{"compound": "NbSbO₅", "space_group": "Cmc2₁", "method": "PBEsol", "remark": "doubtful: the cell and its end members may not have kept one structure", "mixing energy relative to Sb₂O₅ and Nb₂O₅ in the Cmcm structure [meV/atom]": 17.44}